Calculated properties

| formula | symmetry | theory | calculated band gap [eV] |
|---|---|---|---|
| Cs3BiO4 | Imm2, orthorhombic | HSE06 | 3.64 |